DFT results

Q: What does r2SCAN meta-GGA give for Rb2Sb3Te6 [C2/m, #12]?
A: The plasma energy ħω_p (r2SCAN) is 1.88 eV, the 300 K resistivity of 8-nm-wide square nanowires calculated with the r²SCAN functional is 108.2 micro-ohm cm, the ρ_ph(77 K) from Ziman's formula with r2SCAN is 25.71 micro-ohm cm, the τ_Drude (300 K, r2SCAN) is 12.0 fs, the phonon-limited temperature coefficient of resistivity α (r2SCAN, 300 K) is 0.340 % per K and the r2SCAN electrical resistivity anisotropy ratio (max/min) is 23.65.